Simulation summary

formula  space group  case  measured  method  remark  result
orthorhombic Pd2RuPtSi8  Pmm2  constrained to the Co2RuPtSi8 lattice  -  PBE  -  N(E) within ~0.4 eV of EF 0.187 states/eV per atom
monoclinic Mn3FeAs4  Pm  -  -  SevenNet-l3i5 (machine-learned potential)  -  bulk modulus 110 GPa
tetragonal Sn2SSe  P4/mmm  constrained to the Ge2SSe lattice  -  PBEsol  -  nearest-neighbor distance averaged over all atoms 2.728 Å; mean distance d_avg of the 6 nearest atoms from the Sn site 2.729 Å
rhombohedral YGaO3  R32  -  -  r2SCAN  doubtful  hole effective mass (harmonic mean over directions) 1.998 m0
θ-Al2O3  C2/m  -  Al2O3 (phase not stated): bulk modulus = 255 GPa  rigid-ion Morse (force field)  -  bulk modulus 218 GPa
cubic BaCl2  Fm-3m  +1.5% uniaxial strain along [001], other dimensions held  -  B3PW91  -  calculated band gap 7.21 eV
W2GeSi3  Amm2  -  -  PBEsol  -  N(E) within ~0.2 eV of EF 0.115 states/eV per atom
tetragonal In3GaN2As2  P-4m2  -1% equibiaxial strain in (100)  -  PBEsol  -  volume 19.7 Å³/atom
tetragonal In2NP  P-4m2  -  -  PBEsol  -  unit-cell parameter a 3.847 Å; c-axis lattice parameter 5.412 Å; ρ_calc 5.695 g/cm³; nearest-neighbor distance averaged over all atoms 2.294 Å
TiCo  P4/nmm  -  -  PBEsol  -  N(E) within ~0.2 eV of EF 1.172 states/eV per atom; average Fermi velocity 2.636 10⁵ m/s
trigonal Rb2ReF6  P-3m1  -  a = 6.01, c = 4.77 Å (trigonal)  PBE  -  ρ_calc 4.844 g/cm³; nearest-neighbor distance averaged over all atoms 2.218 Å; unit-cell parameter a 6.156 Å; c-axis lattice parameter 4.921 Å; mean distance d_avg of the 6 nearest atoms from the Re site 1.980 Å
Cu  -  -  -  WC  doubtful: it includes the strain energy of another functional's geometry  structural energy difference relative to the I4/mmm form -40.29 meV atom⁻¹
monoclinic MgCoO2  Cm  biaxially strained by +1% in the (100) plane, cell otherwise fixed  -  PBE  -  nearest-neighbor distance averaged over all atoms 1.969 Å; shortest Co–neighbor distance in the first coordination shell 1.962 Å; longest Co–neighbour distance in the first coordination sphere 2.017 Å
orthorhombic Zr3TiO8  Amm2  -  -  PBE  -  calculated band gap 2.72 eV
rhombohedral Sc3GaAlN5  R3m  -  -  r²SCAN+rVV10  -  volume 10.3 Å³/atom
trigonal HgMnTe2  P-3m1  -  -  LDA  doubtful: it relaxed to a cell whose proportions differ from the given one's by over 8%  minimum optical phonon frequency ω_min at the Γ point (imaginary modes negative) 25.94 cm-1